{"compound": "Cl2HKMn", "space_group": "P4/mmm", "method": "r2SCAN+U+rVV10", "calculated bandgap [eV]": 2.78}
{"compound": "Cr2NiPt", "space_group": "I4/mmm", "method": "DFT-PBE", "net magnetic moment μ [μB per atom]": 0.00}
{"compound": "BrN2SnTh2", "space_group": "I4/mmm", "method": "DFT-r2SCAN", "calculated bandgap [eV]": 0.00}
{"compound": "AlCd2LiS4", "space_group": "P-3m1", "method": "HSEsol", "formation energy from the elements [eV/atom]": -0.99}
{"compound": "AlLiSe4Si", "space_group": "I-4", "method": "r2SCAN+rVV10", "mass density [g/cc]": 3.79, "decomposition energy ΔEd (compound minus competing phases) [meV per atom]": 11, "cohesive energy Ec [eV/atom]": 3.92}
{"compound": "Al3BO6", "space_group": "P21", "method": "the Bethe-Salpeter equation (on r2SCAN's bands)", "Bethe-Salpeter binding energy Eb of the first singlet exciton [eV]": 0.629, "splitting between the lowest singlet and the lowest bright exciton [meV]": 0.000, "total oscillator strength of the first bright excitonic transition [per nm³]": 0.90, "oscillator strength of the first bright exciton along its strongest polarization direction [per nm³]": 2.7, "exciton singlet–triplet splitting [meV]": 74.1}
{"compound": "BNaO6Si2", "space_group": "I-4", "method": "DFT-r2SCAN", "electronic contribution to the dielectric constant from r2SCAN": 2.39}
{"compound": "BeMnSb", "space_group": "R3m", "method": "DFT-r2SCAN", "net magnetic moment μ [μB per atom]": 0.00}